the reaction SiF3(NH3)(g) + e⁻ → SiF3⁻(g) + NH3⁺(g) + e⁻ was studied in r2SCAN-D4//ωB97X-D3(BJ) (remark: not checked against measurements), where its thermochemical threshold energy at 0 K equals 8.28 eV.

the gas-phase dissociative electron attachment e⁻ + BMe2F → BMe2 + F⁻ was studied in CCSD(T)//ωB97X-D3(BJ) (remark: not checked against measurements), where its thermochemical threshold energy at 0 K equals 3.96 eV.

Within ωB97M-V//ωB97X-D3(BJ), the gas-phase dissociative ionization e⁻ + SnMe(NH2)3 → Sn(NH2)3 + CH3⁺ + 2 e⁻ (remark: not checked against measurements) is found to have a thermochemical threshold energy at 0 K of 12.55 eV.

electron attachment to an isolated La(SiH3)Cl2 molecule with dissociation into neutral LaCl2 and the SiH3⁻ anion was studied in ωB97M-V//ωB97X-D3(BJ) (remark: not checked against measurements), where its thermochemical threshold energy at 0 K equals 1.00 eV.